Simulation summary

trigonal Mg<sub>3</sub>Bi<sub>2</sub> was studied in HSE06+SOC, where its intrinsic carrier conc. (T = 300 K) equals 1.2e+20 cm⁻³, its intrinsic carrier conc. (T = 600 K) equals 1.4e+20 cm⁻³ and its intrinsic carrier conc. (T = 900 K) equals 1.7e+20 cm⁻³.

Within PBEsol+U, Sr<sub>2</sub>Ir<sub>3</sub>O<sub>8</sub> (C2/m, #12) is found to have an ε<sub>s</sub> of 14.8.